Calculations on BiLa<sub>3</sub>Sn<sub>4</sub> (space group I4/mcm, no. 140) with DFT-r2SCAN yield a resistivity times mean free path along worst axis of 43.1 ×10⁻¹⁶ Ω m². Calculations on CuF<sub>7</sub>K<sub>3</sub> (space group P4/mbm, no. 127) with DFT-r2SCAN yield a resistivity times mean free path along worst axis of 250 ×10⁻¹⁶ Ω m².